Computed values

the aqueous cleavage of the Si-H bond of Si(CH3)3-H (a cluster model of hydrogen-rich SiC or SiCO) by F⁻, 3 further explicit waters, etchant at 1 mol/L, associative path; LC-ωPBE-D3(BJ)/SMD//B3LYP-D4 (remark: this method missed its lab check); relative Gibbs energy of the pre-reactive complex (25 °C, separated reactants as zero): 27.4 kJ mol⁻¹; free energy of the Si–F bond-forming transition state TS1 relative to the isolated reactants at 25 °C: 112.2 kJ mol⁻¹; ΔG of the first intermediate (adduct) vs. separated reactants at 25 °C: 108.3 kJ mol⁻¹; ΔG(isolated reactants → transition state 2) for cleavage of the Si–H bond at 25 °C: 115.6 kJ mol⁻¹; ΔG of the second intermediate vs. separated reactants (bond broken, new group bound to the center, 25 °C): 87.8 kJ mol⁻¹; ΔG(separated reactants → H-transfer TS3) at 25 °C: 103.2 kJ mol⁻¹